Task: estimate the r2SCAN on r2SCAN+rVV10 geometries result for a free-standing wurtzite (P6_3mc) ZnO(10-10) slab with 6 cation layers (2x1 cell, bare film, Mg-doped at 1 Zn sites, cell area 34 Å², dopants in the 2nd cation layer) (remark: the same calculation in r2SCAN+rVV10 missed its lab check).
Answer: segregation energy relative to the film midplane, with E<sub>seg</sub> < 0 meaning segregation is favourable 0.007 eV per Mg

Q: What does r2SCAN on r2SCAN+rVV10 geometries give for a free-standing (101) film of 6 cation layers cut from anatase (I41/amd) TiO2 (2×1 cell, bare, doped with 1 Mg for Ti and 1 O vacancy per 39 Å² cell, dopants in the second cation layer) (remark: the same calculation in r2SCAN+rVV10 missed its lab check)?
A: The segregation energy relative to the film midplane, with E<sub>seg</sub> < 0 meaning segregation is favourable is -0.091 eV per Mg.